DFT results

r2SCAN+rVV10 run on CsBeP (cesium beryllium phosphide) in C2/m finished: m*_DOS (electrons) = 2.8 mₑ, effective DOS N_c (T = 300 K) = 1.2e+20 per cm³, energy offset of the second conduction band from the first = 0.24 eV, hole eff. mass = 0.55 mₑ, density of states effective mass of holes = 3.6 mₑ, N_V (300 K) = 1.7e+20 per cm³